Calculated properties

[DFT-PBE] monoclinic SnSi5Ge6 (Cm), ε_[100] = -2.4%, uniaxial (remark: doubtful: the gap is so narrow that the bands may be inverted): mean electron effective mass = 0.15 electron masses
[DFT (LDA)] hexagonal WMoTe4 (P-6m2): mean electron effective mass = 0.45 electron masses
[DFT-PBE] monoclinic zirconium silicate (P21) (remark: doubtful): mean electron effective mass = 1.53 electron masses
[DFT (LDA)] tetragonal ZnGaAlSe4 (I-4): mean electron effective mass = 0.15 electron masses
[DFT-PBEsol] Pb2ZrSnSe6 (Cm): mean electron effective mass = 0.51 electron masses
[DFT-PBEsol] orthorhombic Sc3Al2N5 (Immm): mean electron effective mass = 0.31 electron masses
[DFT-PBE] monoclinic lithium niobate (C2/m), ε_[100] = -0.8%, uniaxial: mean electron effective mass = 1.37 electron masses
[DFT (r2SCAN)] monoclinic In6AlPAs6 (Cm): mean electron effective mass = 0.04 electron masses